DFT results

r²SCAN predicts that Ga3Ni2Y (space group P6/mmm, hexagonal) has a unscreened plasma energy of free electrons of 5.02 eV, a least unscreened plasma energy over polarisations of 4.96 eV, a lowest plasmon of 14.92 eV, a sunlight absorbed by an opaque piece of 44 %, a daylight through a 10 nm film of 31 % and a width of hyperbolic range of 0.00 eV. r²SCAN gives V2TiSrO8 (space group C2/m, monoclinic) a hole mass (along b) of 1.3 m_e, a hole mass (at 14° from [10−1]) of 2.7 m_e and a hole mass (at 4° from [101]) of 9.3 m_e.